| Crystal | Space group | Method | Remark | TaRh–TaAu mixing energy (P4/mmm endmembers as reference) [meV atom⁻¹] |
|---|---|---|---|---|
| Ta2RhAu | P4/mmm, #123 | SCAN | doubtful: it includes the strain energy of another functional's geometry | -35.63 |